Q: What does RPBE//r2SCAN+rVV10 give for the removal of one surface atom as Co(g) on (111) surface of CoSi₂, terminated by a Si-Co-Si trilayer and initially bare, after adsorbing 3.6 S per square nanometre (surface unit cell of 1.10 nm²) (remark: not checked against measurements; a rebuilt layer, which a real surface needn't reach; an upper bound)?
A: The removal energy at the easiest site found, with any ligands taken from the surface is 5.05 eV.

Q: What does r2SCAN+rVV10 give for the removal of one surface atom as H2O(g) on rearranged form of fluorinated α-Al2O3(1-102), with terminal F and bridging F, after adsorbing 3.3 HF per nm² (1.22 nm² cell) (remark: not checked against measurements; a rebuilt layer, which a real surface needn't reach; an upper bound)?
A: The removal energy at the easiest site found, with any ligands taken from the surface is 2.99 eV.

Task: estimate the rev-vdW-DF2//r2SCAN+rVV10 result for the removal of one surface atom as Pd(g) on O/Pd(111) with 15.3 O atoms nm⁻² adsorbed on the originally clean surface (surface unit cell of 0.79 nm²) (remark: not checked against measurements; a rebuilt layer, which a real surface needn't reach; an upper bound; its electronic state is in doubt; r2SCAN+rVV10's magnetism here may be an artefact).
Answer: removal energy at the easiest site found, with any ligands taken from the surface 4.26 eV

Q: What does r2SCAN+rVV10 give for the removal of one surface atom as Rh(g) on F/Rh(111) with 5.4 F atoms nm⁻² adsorbed on the originally clean surface (surface unit cell of 0.75 nm²) (remark: not checked against measurements; an upper bound; r2SCAN+rVV10's magnetism here may be an artefact)?
A: The removal energy at the easiest site found, with any ligands taken from the surface is 6.33 eV.

Task: estimate the RPBE//r2SCAN+rVV10 result for the removal of one surface atom as NH3(g) on rearranged form of amorphous Si3N4 with NH2 and NH, after adsorbing 5.2 HF per nm² (1.16 nm² cell) (remark: not checked against measurements; a rebuilt layer, which a real surface needn't reach; an upper bound; one patch of a glass that a learned potential made; the starting surface has a lower form).
Answer: removal energy at the easiest site found, with any ligands taken from the surface 0.14 eV

Q: What does RPBE//r2SCAN+rVV10 give for the removal of one surface atom as H2O(g) on initially bare m-WO₃(001) after adsorption of 1.8 HF/nm² (surface unit cell of 1.08 nm²) (remark: not checked against measurements; an upper bound)?
A: The removal energy at the easiest site found, with any ligands taken from the surface is 0.51 eV.

Task: estimate the rev-vdW-DF2//r2SCAN+rVV10 result for the removal of one surface atom as SiBr3(g) on Br-covered Si(111) at 11.7 Br atoms/nm², starting from the clean (2×2) reconstruction with adatoms and rest atoms (surface unit cell of 1.53 nm²) (remark: not checked against measurements; a rebuilt layer, which a real surface needn't reach; an upper bound; this coverage is unstable against its neighbours, or a lower structure was missed).
Answer: removal energy at the easiest site found, with any ligands taken from the surface 1.21 eV

Q: What does HSE06//r2SCAN+rVV10 give for the removal of one surface atom as GeH4(g) on Si₀.₅Ge₀.₅(100)-p(2×2) buckled dimers + 13.1 H/nm² (adsorbed on the bare surface) (surface unit cell of 1.23 nm²) (remark: not checked against measurements; a rebuilt layer, which a real surface needn't reach; an upper bound; one random arrangement of the alloy)?
A: The removal energy at the easiest site found, with any ligands taken from the surface is 0.46 eV.

Q: What does HSE06//r2SCAN+rVV10 give for the removal of one surface atom as H2O(g) on initially bare α-MoO₃(010) slab carrying 3.1 adsorbed HCl per nm² (surface unit cell of 1.29 nm²) (remark: not checked against measurements; a rebuilt layer, which a real surface needn't reach; an upper bound; the slab may be too thin)?
A: The removal energy at the easiest site found, with any ligands taken from the surface is 0.87 eV.

Task: estimate the r2SCAN+rVV10 result for the removal of one surface atom as TiF4(g) on initially bare anatase TiO2(001), after adsorbing 3.1 HF per nm² (1.28 nm² cell) (remark: not checked against measurements; a rebuilt layer, which a real surface needn't reach; an upper bound; the starting surface has a lower form).
Answer: removal energy at the easiest site found, with any ligands taken from the surface 6.36 eV

Q: What does rev-vdW-DF2//r2SCAN+rVV10 give for the removal of one surface atom as GaCl3(g) on GaN (101̄0) slab with every top Ga bonded to one NH₂ and every top N to one H, after swapping 6.1 NH₂/nm² for Cl (surface unit cell of 0.99 nm²) (remark: not checked against measurements; an upper bound)?
A: The removal energy at the easiest site found, with any ligands taken from the surface is 5.61 eV.

Q: What does rev-vdW-DF2//r2SCAN+rVV10 give for the removal of one surface atom as SiBr4(g) on (010) surface of NiSi (indexed in Pnma with b as the shortest axis), initially clean, following adsorption of 14.2 bromine atoms per nm² (surface unit cell of 1.13 nm²) (remark: not checked against measurements; a rebuilt layer, which a real surface needn't reach; an upper bound; the starting surface has a lower form)?
A: The removal energy at the easiest site found, with any ligands taken from the surface is 0.54 eV.

Q: What does rev-vdW-DF2//r2SCAN+rVV10 give for the removal of one surface atom as H2O(g) on tetragonal SrTiO₃(001) with TiO₂ termination, initially bare, after uptake of 7.4 HCl/nm² (surface unit cell of 1.21 nm²) (remark: not checked against measurements; a rebuilt layer, which a real surface needn't reach; an upper bound)?
A: The removal energy at the easiest site found, with any ligands taken from the surface is 1.78 eV.

Task: estimate the RPBE//r2SCAN+rVV10 result for the removal of one surface atom as IrF4(g) on F/Ir(100) with 10.2 F atoms nm⁻² adsorbed on the originally clean surface (surface unit cell of 1.18 nm²) (remark: not checked against measurements; an upper bound).
Answer: removal energy at the easiest site found, with any ligands taken from the surface 2.00 eV

Task: estimate the r2SCAN+rVV10 result for the removal of one surface atom as GeCl4(g) on initially bare (110)-oriented rutile GeO₂ after a surface uptake of 5.6 × 10¹⁴ HCl/cm² (surface unit cell of 1.07 nm²) (remark: not checked against measurements; an upper bound; sensitive to the slab's thickness).
Answer: removal energy at the easiest site found, with any ligands taken from the surface 2.42 eV

Q: What does RPBE//r2SCAN+rVV10 give for the removal of one surface atom as CO(g) on diamond(111), with one H on each top C atom, after adsorbing 18.3 O per nm² (surface unit cell of 0.88 nm²) (remark: not checked against measurements; an upper bound)?
A: The removal energy at the easiest site found, with any ligands taken from the surface is 4.68 eV.